DFT results

| compound | space group | functional | result |
|---|---|---|---|
| LaAuZn2Ga | Imm2 | DFT-r2SCAN | average Bader charge of La 1.57 e; average Bader charge of Au -1.09 e; average Bader charge of Zn -0.13 e; average Bader charge of Ga -0.23 e |
| CaNi9Si3 | C2/m | DFT-r2SCAN | average Bader charge of Ca 1.34 e; average Bader charge of Ni -0.23 e; average Bader charge of Si 0.25 e |
| Co4TeO8 | P-1 | r2SCAN+U | average Bader charge of Co 1.48 e; average Bader charge of Te 3.32 e; average Bader charge of O -1.15 e |
| La2PdPt4Al3 | P-4m2 | DFT-r2SCAN | average Bader charge of La 1.63 e; average Bader charge of Pd -0.56 e; average Bader charge of Pt -1.99 e; average Bader charge of Al 1.76 e |
| BaCaCuF6 | Imma | r2SCAN+U | average Bader charge of Ba 1.75 e; average Bader charge of Ca 1.70 e; average Bader charge of Cu 1.43 e; average Bader charge of F -0.81 e |
| HfPt6Zn | P4/mmm | DFT-r2SCAN | average Bader charge of Hf 2.01 e; average Bader charge of Pt -0.46 e; average Bader charge of Zn 0.76 e |
| SbAsTe3 | Pnma | r2SCAN+rVV10 | average Bader charge of Sb 0.55 e; average Bader charge of As 0.22 e; average Bader charge of Te -0.26 e |
| Zr2Pd2Al | C2/c | DFT-r2SCAN | average Bader charge of Zr 1.47 e; average Bader charge of Pd -1.66 e; average Bader charge of Al 0.38 e |
| Ca2La2Ru | P4/mmm | DFT-r2SCAN | average Bader charge of Ca 0.76 e; average Bader charge of La 0.47 e; average Bader charge of Ru -2.46 e |
| RbNa2GeF8 | P2/m | DFT-r2SCAN | average Bader charge of Rb 0.92 e; average Bader charge of Na 0.92 e; average Bader charge of Ge 2.81 e; average Bader charge of F -0.70 e |
| KMnPuCl6 | P-31c | r2SCAN+U | average Bader charge of K 0.89 e; average Bader charge of Mn 1.47 e; average Bader charge of Pu 2.08 e; average Bader charge of Cl -0.74 e |
| Hf2Pt2Sn | P4/mbm | DFT-r2SCAN | average Bader charge of Hf 1.84 e; average Bader charge of Pt -1.78 e; average Bader charge of Sn -0.11 e |
| post-aragonite strontium carbonate | Pmmn | DFT-r2SCAN | average Bader charge of Sr 1.69 e; average Bader charge of C 2.33 e; average Bader charge of O -1.34 e |
| K2CaZr(C2O4)4·8H2O | I-4 | r2SCAN+rVV10 | average Bader charge of K 0.89 e; average Bader charge of Ca 1.66 e; average Bader charge of Zr 2.74 e; average Bader charge of H 0.62 e; average Bader charge of C 1.75 e; average Bader charge of O -1.26 e |
| Mg4Rh2PdAg | R-3m | DFT-r2SCAN | average Bader charge of Mg 1.58 e; average Bader charge of Rh -1.77 e; average Bader charge of Pd -1.59 e; average Bader charge of Ag -1.18 e |
| Co2(SO4)3 (cobaltic sulfate) | R-3c | r2SCAN+U | average Bader charge of Co 1.91 e; average Bader charge of S 4.15 e; average Bader charge of O -1.36 e |
| Sc5VRu6 | Cmmm | DFT-r2SCAN | average Bader charge of Sc 1.48 e; average Bader charge of V 1.06 e; average Bader charge of Ru -1.41 e |
| ScRh2Si3 | I4/mmm | DFT-r2SCAN | average Bader charge of Sc 1.68 e; average Bader charge of Rh -1.57 e; average Bader charge of Si 0.49 e |
| Co2PtSe6 | C2/m | r2SCAN+rVV10 | average Bader charge of Co 0.55 e; average Bader charge of Pt 0.14 e; average Bader charge of Se -0.21 e |
| C14H18Cl2N2O2 | P-1 | r2SCAN+rVV10 | average Bader charge of C 0.17 e; average Bader charge of H 0.21 e; average Bader charge of O -1.17 e; average Bader charge of N -1.20 e; average Bader charge of Cl -0.74 e |
| filled skutterudite EuRu4Sb12 | - | DFT-r2SCAN | average Bader charge of Eu 1.41 e; average Bader charge of Ru -0.53 e; average Bader charge of Sb 0.06 e |
| SrRu2Si2 | I4/mmm | DFT-r2SCAN | average Bader charge of Sr 1.41 e; average Bader charge of Ru -1.01 e; average Bader charge of Si 0.31 e |
| Hg2MnTe3 | P3m1 | r2SCAN+rVV10 | average Bader charge of Hg 0.17 e; average Bader charge of Mn 0.97 e; average Bader charge of Te -0.44 e |
| BaSr2Zn9 | R-3m | DFT-r2SCAN | average Bader charge of Ba 1.12 e; average Bader charge of Sr 1.25 e; average Bader charge of Zn -0.40 e |